Simulation summary

the gas-phase reaction Co(CO)2(NO)(CNMe) → Co(CO)(NO)(CNMe) + CO, CNMe: methyl isocyanide; PBE0-D3(BJ); length of the Co-C bond to the dissociating ligand before dissociation 1.794 Å; Wiberg-Mayer bond order to the leaving group (total) 0.70; inverse compliance constant of the breaking bond 237 N/m; Bader charge of the leaving ligand in the reactant -0.17 e; unrelaxed electronic dissociation energy 172 kJ/mol